Within LAK, LaRh2Ge2 in I4/mmm, tetragonal (r2SCAN structure) is found to have a ballistic conductance per unit area across the (001) plane of 0.565 ×10¹⁵ S/m², a ballistic conductance per unit area across the (100) plane of 0.355 ×10¹⁵ S/m², a ballistic conductance per unit area across the (110) plane of 0.349 ×10¹⁵ S/m², a ballistic conductance per unit area across the (101) plane of 0.407 ×10¹⁵ S/m² and a ballistic conductance per unit area across the (111) plane of 0.382 ×10¹⁵ S/m².